Simulation summary

| compound | symmetry | system | functional | remark | result |
|---|---|---|---|---|---|
| MnCu5As | P4/mmm | - | MGGAC | - | average DOS within approximately ±0.2 eV of the Fermi level 0.447 states/eV per atom; spin polarisation of the electronic states near the Fermi level -15.99 %; largest local spin magnetic moment μ_spin 4.058 μB |
| FeIr4Al3 | P4/mmm | - | WC | - | average DOS within approximately ±0.2 eV of the Fermi level 0.687 states/eV per atom; spin polarisation of the electronic states near the Fermi level -73.85 %; largest local spin magnetic moment μ_spin 3.127 μB |
| AuVS2 | R-3m | - | AM05 | - | average DOS within approximately ±0.2 eV of the Fermi level 0.507 states/eV per atom; average Fermi velocity 3.408 10⁵ m/s |
| Fe6AlGe | P-6m2 | without spin polarization | PBEsol+SOC | - | average DOS within approximately ±0.2 eV of the Fermi level 2.410 states/eV per atom; energy relative to the ferromagnetically initialized state 227.0 meV per Fe atom |
| Au2Ag2Ga | P4/mbm | - | AM05 | - | average DOS within approximately ±0.2 eV of the Fermi level 0.325 states/eV per atom |
| AgPdSn | F-43m | constrained to the AgAuSn lattice | PBEsol+SOC | - | average DOS within approximately ±0.2 eV of the Fermi level 0.480 states/eV per atom; average Fermi velocity 9.177 10⁵ m/s |
| ScHfIrCo | F-43m | (110) in-plane biaxial strain of +2% | MS-PBEl | - | average DOS within approximately ±0.2 eV of the Fermi level 0.331 states/eV per atom; average Fermi velocity 4.801 10⁵ m/s; spin polarisation of the electronic states near the Fermi level 62.62 %; largest local spin magnetic moment μ_spin 1.420 μB |
| TiRuRhAl | F-43m | +2.4% (110) biaxial strain, out-of-plane dimension fixed | LDA | - | average DOS within approximately ±0.2 eV of the Fermi level 0.080 states/eV per atom; strain-induced change in total energy 25.37 meV atom⁻¹; half-trace of the in-plane stress tensor (compression negative) 11.95 GPa |
| AuSi2 | I4/mmm | - | PBEsol | - | average DOS within approximately ±0.2 eV of the Fermi level 0.437 states/eV per atom; average Fermi velocity 9.835 10⁵ m/s; energy per atom referenced to the Pbca structure 370.5 meV atom⁻¹ |
| Mg4Pt3Cd | P4/mmm | - | HSE06 | - | average DOS within approximately ±0.2 eV of the Fermi level 0.214 states/eV per atom |
| Ti4MnCu | P4/mmm | - | r²SCAN | - | average DOS within approximately ±0.2 eV of the Fermi level 1.247 states/eV per atom |
| Sn4CSi3 | Amm2 | - | OFR2 | - | average DOS within approximately ±0.2 eV of the Fermi level 0.098 states/eV per atom |
| LaPdCuZn | R3m | - | PBEsol | - | average DOS within approximately ±0.2 eV of the Fermi level 0.604 states/eV per atom; average Fermi velocity 4.898 10⁵ m/s |
| CoCuAl3 | I4mm | - | r²SCAN | doubtful: a missing or small moment may come from starting with too little spin, or none | average DOS within approximately ±0.2 eV of the Fermi level 0.396 states/eV per atom |
| Sn2ZrS4Te2 | P-3m1 | pressure: 4 GPa | r²SCAN+rVV10 | - | average DOS within approximately ±0.2 eV of the Fermi level 0.252 states/eV per atom |
| Ru2NiAgAl6 | Amm2 | - | HSE06 | - | average DOS within approximately ±0.2 eV of the Fermi level 0.102 states/eV per atom |
| ZrCo2Sb2 | P-3m1 | - | LAK | - | average DOS within approximately ±0.2 eV of the Fermi level 0.665 states/eV per atom |
| Ti2GeN | R-3m | - | r²SCAN-L | - | average DOS within approximately ±0.2 eV of the Fermi level 0.666 states/eV per atom; average Fermi velocity 3.801 10⁵ m/s |
| MnP-type nickel germanide | - | +2% (001) biaxial strain, out-of-plane dimension fixed | PBEsol | - | average DOS within approximately ±0.2 eV of the Fermi level 0.288 states/eV per atom; half-trace of the in-plane stress tensor (compression negative) 6.663 GPa |
| MgZrCo2 | Fm-3m | - | HSEsol | - | average DOS within approximately ±0.2 eV of the Fermi level 0.088 states/eV per atom |
| HfVO4 | I-4m2 | constrained to the HfSnO4 lattice | r²SCAN+rVV10 | - | average DOS within approximately ±0.2 eV of the Fermi level 0.661 states/eV per atom; spin polarisation of the electronic states near the Fermi level 100 %; largest local spin magnetic moment μ_spin 1.166 μB |
| MgCdSTe | Amm2 | - | MS-B86bl | - | average DOS within approximately ±0.2 eV of the Fermi level 0.136 states/eV per atom |
| VTi2C2 | P6_3/mmc | constrained to the HfTi2C2 lattice | PBEsol | - | average DOS within approximately ±0.2 eV of the Fermi level 0.489 states/eV per atom |
| RuPdSi | P4/nmm | constrained to the CoPdSi lattice | r²SCAN | - | average DOS within approximately ±0.2 eV of the Fermi level 0.881 states/eV per atom |